Calculated properties

DFT-HSE06 gives Bi2FeTa6 (P-62m) a theoretical band gap of 0.00 eV.
DFT-r2SCAN predicts that L12 Cu3Pd (Pm-3m) (+2% uniaxial strain along [001], other dimensions held) has a density of states within about 0.2 eV of the Fermi level of 0.364 states/eV per atom, a mean Fermi velocity of 7.278 10⁵ m/s, an energy relative to the unstrained cell of 2.960 meV/atom and a uniaxial stress, positive in tension of 4.150 GPa.
HSE12 gives CLaRu2Zn2 (P4/mmm) an elastic constant C33 of 231.7 GPa, an elastic constant C44 of 77.36 GPa, a Poisson's ratio (Hill average) of 0.244, a longitudinal speed of sound in a polycrystal of 5.795 km/s, a transverse speed of sound in a polycrystal of 3.371 km/s and an elastic Debye temperature of 444.5 K.
RPA@r2SCAN predicts that HfN2O8Sr (P-3) has a formation energy of -1.34 eV/atom.
rev-vdW-DF2 predicts that GeS7Se3Ti4 (P3m1) has a formation energy of -1.15 eV/atom.
DFT-PBEsol gives Co3FeMnNi3 (C2/m) a formation energy of -0.01 eV/atom.
DFT-r2SCAN gives a free-standing 2D crystal of Cl3Ti a lattice constant a of 6.170 Å, a mean distance to the nearest neighbour of 2.424 Å and a height between the outermost atoms of 2.771 Å.
DFT-HSE06 gives O8Sb2SrTi (C2/c) a theoretical band gap of 3.87 eV.
DFT-HSE06 gives CdBAsO5 (P3121) (on the lattice of CaBAsO5) a theoretical band gap of 3.15 eV.
rev-vdW-DF2 gives a free-standing 2D crystal of CoH2O2 (spins 120° order) a work function of 2.20 eV.
DFT-PBEsol predicts that CaCr2In4 (I4/mmm) (remark: not the ground state) has a density of states within about 0.2 eV of the Fermi level of 0.622 states/eV per atom, a spin polarisation near the Fermi level of -23.89 %, a shear modulus (Hill average) of 30.31 GPa, a Young's modulus (Hill average) of 77.57 GPa, an elastic constant C11 of 102.7 GPa and an elastic constant C12 of 48.59 GPa.
r2SCAN+D3(BJ) gives ordered Mo0.25W0.75S1.75Te0.25 (P3m1) a formation energy of -0.87 eV/atom.
SCAN+rVV10 gives C10H24Cu2N4O8 (P-1) (at 2 GPa) (remark: not the ground state) a largest spin moment on one atom of 0.637 μB.
PBEsol+SOC predicts that perovskite KO3U has a net magnetic moment of 0.15 μB/atom.
PBEsol+D3(BJ) predicts that Bi4P3Se (Pm) has a density of states within about 0.2 eV of the Fermi level of 0.360 states/eV per atom.
OFR2 predicts that CoPtNiSi6 (P3m1) has a density of states within about 0.2 eV of the Fermi level of 0.175 states/eV per atom.